{"compound": "TaMoSi", "space_group": "P-62m", "system": "Mn substituting for Mo, 1 in 9", "method": "r2SCAN meta-GGA", "substitutional energy [eV]": 0.44}
{"compound": "theta-TaN", "system": "Y at the Ta position (YTa), 1-in-18 replacement", "method": "r2SCAN meta-GGA", "substitutional energy [eV]": 1.81}
{"compound": "In2B5N7", "space_group": "Cm", "system": "Ga substituting for B (site 4 of 5), 1 in 15", "method": "MACE-MPA-0 (machine-learned potential)", "substitutional energy [eV]": 1.25}
{"compound": "Cu2AlTeSe2", "space_group": "Cm", "system": "Cl at the Te position (ClTe), 1-in-6 replacement", "method": "DFT (PBEsol)", "substitutional energy [eV]": -0.94}
{"compound": "TiW7", "space_group": "P4/mmm", "system": "Hf substituting for Ti, 1 in 4", "method": "PET-OMat-S (machine-learned potential)", "substitutional energy [eV]": 0.56}
{"compound": "K3NaAu2Sb2", "space_group": "Pm", "system": "Pb at the Au position (PbAu), 1-in-8 replacement", "method": "SevenNet-0+D3(BJ) (machine-learned potential)", "substitutional energy [eV]": 0.73}
{"compound": "FePd3", "space_group": "P63/mmc", "system": "Co substituting for Fe, 1 in 6", "method": "rMS-RPBEl", "remark": "doubtful: it includes the strain energy of another functional's geometry", "substitutional energy [eV]": 0.62}
{"compound": "MnNiN2", "space_group": "I-42d", "system": "Zn at the Ni position (ZnNi), 1-in-8 replacement", "method": "DFT-LDA", "remark": "doubtful: it includes the strain energy of another functional's geometry", "substitutional energy [eV]": 0.32}
{"compound": "Sr3HfV2O9", "space_group": "P-3m1", "system": "Bi substituting for V, 1 in 4", "method": "BEEF-vdW", "remark": "doubtful: it includes the strain energy of another functional's geometry", "substitutional energy [eV]": 4.83}
{"compound": "Ag4Cu5", "space_group": "Cm", "system": "Co at the Cu position (CoCu) (site 2 of 5), 1-in-20 replacement", "method": "DFT-LDA", "remark": "doubtful: it includes the strain energy of another functional's geometry", "substitutional energy [eV]": 0.99}
{"compound": "Mg2SiTe4", "space_group": "I-42m", "system": "Ga substituting for Si, 1 in 8", "method": "PET-OMat-S (machine-learned potential)", "substitutional energy [eV]": -0.49}
{"compound": "In3PAs2", "space_group": "Pm", "system": "S at the P position (SP) (site 1 of 2), 1-in-4 replacement", "method": "DFT-LDA", "remark": "doubtful: it includes the strain energy of another functional's geometry", "substitutional energy [eV]": -0.33}
{"compound": "CuRh2Se4", "space_group": "I41/amd", "system": "Ti at the Rh position (TiRh), 1-in-8 replacement", "method": "r2SCAN meta-GGA", "substitutional energy [eV]": -2.53}
{"compound": "Pb3SnS2Se2", "space_group": "Pmm2", "system": "As substituting for Se (next to 6 Pb), 1 in 8", "method": "TM", "remark": "doubtful: it includes the strain energy of another functional's geometry", "substitutional energy [eV]": 1.51}
{"compound": "Zr3C2O", "space_group": "C2/m", "system": "F at the O position (FO), 1-in-6 replacement", "method": "DFT-LDA", "remark": "doubtful: it includes the strain energy of another functional's geometry", "substitutional energy [eV]": 1.46}
{"compound": "YPdZn", "space_group": "P31m", "system": "Hf at the Y position (HfY), 1-in-9 replacement", "method": "r2SCAN meta-GGA", "substitutional energy [eV]": 0.82}